Computed values

reaction Ru(CH2CHCHCH2)(PhEt)* → Ru(CH2CHCHCH2)* + PhEt* on Ru(0001) precovered with 0.6 PhEt per nm², 1.59 nm² cell, PhEt: ethylbenzene | RPBE//rev-vdW-DF2 (remark: the clean surface was searched harder than the layer) | energy of the transition state less that on the clean surface, both relative to the gas: 0.83 eV